Simulation summary

wurtzite ZnO, -2.4% equibiaxial strain in (0001) by PBEsol => theoretical smallest direct gap 0.664 eV [measured: unstrained ZnO (wurtzite, P63mc): band gap 3.37 eV]
MgZnO2 [P3m1], ordering with P3m1 symmetry, 25% of pairs unlike by PBE => formation energy -2.1 eV/atom
BaCaHf2O6 [Pmm2] by r²SCAN (remark: doubtful: it includes the strain energy of another functional's geometry) => formation energy -3.7 eV/atom
La2AgPbSi2 [Imm2] by MACE-MPA-0 (machine-learned potential) => lowest optical phonon at the zone centre (negative if imaginary) -58.88 cm⁻¹